ordered Cd0.5Hg0.5Se0.75S0.25 (Pm, No. 6), on the lattice of Mg2Hg2Se3S / HSE / computed minimum direct band gap 0.857 eV / median optical excitation energy 5.595 eV
zincblende zinc selenide (F-43m, No. 216) / GGA-PBEsol / computed minimum direct band gap 1.243 eV [experiment: band gap 2.6 eV (300 K)]
Bi2Ca5O2 (P4/mmm, No. 123), +1.2% biaxial strain in the (001) plane / HSE / computed minimum direct band gap 1.505 eV / median optical excitation energy 4.577 eV / strain energy Es 2.520 meV atom⁻¹ / average in-plane normal stress (+ tensile, − compressive) 1.470 GPa
Sc2SeTe2 (R3m), -1.2% biaxial strain in the (0001) plane / HSE / computed minimum direct band gap 1.798 eV
Na2HgSnCl6 (R3) / GW (G0W0 from HSE06) / computed minimum direct band gap 3.983 eV
ordered Mg0.5Zn0.5S0.25Te0.75 (R3m, No. 160) / HSE / computed minimum direct band gap 1.399 eV / isotropic shear modulus μ (Hill approximation) 17.26 GPa / isotropic Young's modulus in the Voigt–Reuss–Hill (VRH) scheme 45.83 GPa / elastic stiffness coefficient c11 67.14 GPa / elastic stiffness coefficient c12 32.15 GPa / elastic stiffness coefficient c13 28.76 GPa
PtCaO3 (P63mc, No. 186) / evGW0@r²SCAN / computed minimum direct band gap 4.442 eV
ordered WS0.5SeTe0.5 (P3m1, No. 156), +1.6% biaxial strain in the (0001) plane, other dimensions held / GW (G0W0 from r²SCAN) / computed minimum direct band gap 1.153 eV
Pb3SSeTe (Imm2, No. 44) / r²SCANh / computed minimum direct band gap 0.936 eV
Bi3InS6 (Cmc21) / mBJ / computed minimum direct band gap 2.263 eV
Hg3SnS4 (P-43m, No. 215), -1% biaxial strain in the (001) plane / GW (G0W0 from r²SCAN) / computed minimum direct band gap 1.584 eV
Y2Ba2S5 (Ima2, No. 46) / BLYP / computed minimum direct band gap 1.942 eV